Calculated properties

## Nb2CS MAX phase (P63/mmc)
r²SCAN results
states at the Fermi level per eV per atom of its element (Nb 4d): 0.74
states at the Fermi level per eV per atom of its element (C 2p): 0.079
states at the Fermi level per eV per atom of its element (S 3p): 0.12